Computed values

compound; symmetry; case; functional; remark; result
In2BAs3(100); Imm2; 3.9 Å thick film; PET-OMAD-S (machine-learned potential); -; surface energy 0.4 J/m2
1T-SnS2; -; free-standing 2D crystal, 2 ML; PET-OMAD-S+D3(BJ) (machine-learned potential); -; cleavage energy 0.5 J/m2
Hf2ZrS6; C2/m; -; PET-OMAD-S+D3(BJ) (machine-learned potential); -; energy of formation -1.7 eV/atom
NbNiSi(110); F-43m; 6.0 Å thick film; r2SCAN meta-GGA; doubtful: it includes the strain energy of another functional's geometry; surface energy 2.0 J/m2